r2SCAN run on Nb₂HgO₆ in C2/m, No. 12 finished: density = 6.52 g/cm^3, energy relative to competing phases = 8 meV/atom, cohesive energy = 5.72 eV per atom
r2SCAN run on CaTh3N4 in Pm-3m finished: density = 9.78 g/cm^3, energy relative to competing phases = 16 meV/atom, cohesive energy = 6.55 eV per atom, density of states at the Fermi level = 0.24 per eV per atom
r2SCAN run on FeCa₂H₆ in Fm3̄m, No. 225 finished: density = 2.77 g/cm^3, energy relative to competing phases = -157 meV/atom, cohesive energy = 3.14 eV per atom
r2SCAN run on Ti2Ag in I4/mmm finished: density = 6.59 g/cm^3, energy relative to competing phases = -7 meV/atom, cohesive energy = 4.11 eV per atom, density of states at the Fermi level = 0.54 per eV per atom